DFT results

- a 3-atom Pd cluster on α-cristobalite SiO2(101) with 4.9 F per nm², lowest form found, unreacted with the surface: DFT (PBEsol) (remark: the same calculation in r2SCAN+rVV10 missed its lab check; a cluster changed between flat and heaped in this method; the flat form isn't level) formation energy per atom relative to the bulk metal 2.76 eV, per-atom atomization energy of the supported cluster, to free atoms and the bare surface 1.68 eV
- Ir_3 on Si(100)-(2×1) fully terminated by Cl at one Cl per dimer atom, lowest-energy structure found, surface reactions included: rev-vdW-DF2 (remark: the same calculation in r2SCAN+rVV10 missed its lab check; may include a change of the surface itself; an atom lies within the surface; the lowest form lies wholly beneath the top layer; it reacts with the surface, and a lower structure may well be missing) formation energy per atom relative to the bulk metal 0.79 eV